With r2SCAN+rVV10, we obtain for tetrakis(dimethylamido)hafnium adsorbed on a full inhibitor layer of (dimethylamino)trimethylsilane (bound by SiMe3(NMe2) + H* → SiC3H9* + C2H7N; 0.7 per nm²) on methyl-terminated amorphous SiO2 with residual OH (2.8 Si-CH3 and 1.4 OH per nm²), a model of SiOCH (1.45 nm² periodic slab model) (remark: one patch of a glass that a learned potential made; the slab may have a lower form) a closest H···H contact between the adsorbed molecule and the surface of 2.27 Å, a precursor Hf height above the top non-hydrogen atom of the undisturbed layer of 0.1 Å and a total Bader charge of the adsorbed molecule of 0.02 e.
With r2SCAN+rVV10, we obtain for H2 adsorbed on a full inhibitor layer of (dimethylamino)trimethylsilane (bound by SiMe3(NMe2) + H* → SiC3H9* + C2H7N; 2.0 per nm²) on β-Si3N4(0001) with 6.0 OH and 6.0 NH per nm² (1.50 nm² cell) (remark: the slab has a lower form) a closest H···H contact between the adsorbed molecule and the surface of 2.62 Å and a total Bader charge of the adsorbed molecule of 0.00 e.